First-principles data

BaSrBiCl [P4/mmm, no. 123], neutral Bi vacancy (VBi), vs. pure elements, 32 atoms/cell by GGA-PBEsol -> formation enthalpy 2.4 eV
In₂Al₂As₃P [Fmm2, no. 42], neutral P antisite on the Al site (PAl), vs. pure elements, 40 atoms/cell by r²SCAN+D3(BJ)-ATM (remark: doubtful: it includes the strain energy of another functional's geometry) -> formation enthalpy 3.1 eV
Sc₂O₂S [P6₃/mmc, no. 194], neutral S self-interstitial (Sᵢ), vs. pure elements, 30 atoms/cell by r²SCAN -> formation enthalpy 4.3 eV
Cd₂Sn₃O₈ [C2/m, no. 12], neutral Sn antisite on the Cd site (SnCd), vs. pure elements, 26 atoms/cell by MACE-MPA-0 (machine-learned potential) -> formation enthalpy 0.2 eV
ZrO2 [P42/nmc], neutral Li interstitial, 24-atom cell, O-rich by LDA -> formation enthalpy 1.5 eV
Ga₃P₂As [P3m1, no. 156], neutral As antisite on the P site (AsP) (site 1 of 2), vs. pure elements, 24 atoms/cell by GGA-PBE -> formation enthalpy 0.2 eV
Nb₂MoN₃ [Cmcm, no. 63], neutral C interstitial (Cᵢ), vs. pure elements, 36 atoms/cell by r²SCAN+SOC (remark: doubtful: it includes the strain energy of another functional's geometry) -> formation enthalpy 4.5 eV
Sn2Ge3Si3 [P3m1], neutral Si-on-Ge antisite (next to 4 Sn), 32-atom cell, from the pure elements by GGA-PBEsol -> formation enthalpy 0.1 eV